Simulation summary

HSE06 predicts that V_{O}-mediated C_{O} diffusion in α-alumina (#167) (path: the lowest for long-range travel, charge -2) (remark: a rival form or path lies close; not checked against measurements) has a volume of migration, defined as +∂Em/∂p of 3.5 Å^3, a ∂Em/∂ε_biax in the (001) plane, tensile strain positive of -78 meV/%, a minimum strain derivative of the migration barrier over orientations, uniaxial stress along [100] (tensile strain positive) of -66 meV/% and a maximum strain derivative of the migration barrier over orientations, uniaxial stress along [100] (tensile strain positive) of 10 meV/%.